Calculated properties

Crystal  Symmetry  System  Method  Remark  B_0 [GPa]  measured
Fe₂PtNi₅ intermetallic  #47  -  PET-OMat-S (machine-learned potential)  -  172  -
CsSr2AsCl2  P-6m2  -  MACE-MPA-0 (machine-learned potential)  -  19  -
Zr₂NbCN₂  #6  -  MACE-MPA-0 (machine-learned potential)  -  230  -
magnesium zinc oxide Mg₂Zn₃O₅  #44  -  MACE-MPA-0+D3(BJ) (machine-learned potential)  -  134  -
scandium indium nitride ScInN₂  #12  -  PBEsol  -  195  -
tantalum zirconium silicide Ta₂ZrSi₆  #21  -  MACE-MPA-0 (machine-learned potential)  -  209  -
tantalum vanadium carbide TaVC₂  #156  -  PET-OMat-S (machine-learned potential)  -  197  -
In₃Al₂P₂Sb₃  #44  -  PET-OMat-S (machine-learned potential)  -  49  -
elpasolite Cs₂LiLaI₆  -  -  PBEsol  -  15  -
InP  P63mc  on the lattice of InAs  PBEsol  -  37  unstrained InP (cubic, F-43m): bulk modulus 71 GPa
HfNbC2  P4/mmm  -  vdW-DF  -  256  -
R8 silicon  -  -  PBEsol  -  86  bulk modulus 108 GPa (Si-XII (r8), pressure derivative fixed at 5, compression)
zirconium chromium nitride ZrCrN₂  #123  -  MACE-MPA-0 (machine-learned potential)  -  218  -
NiBi₂ intermetallic  #157  -  PBE  -  40  -
TiSi₃C₄  #160  -  GFN1-xTB (tight binding)  -  191  -
gallium selenide Ga₆Se₇  #11  -  PET-OMAD-S (machine-learned potential)  doubtful: it relaxed to a cell whose proportions differ from the given one's by over 8%  33  -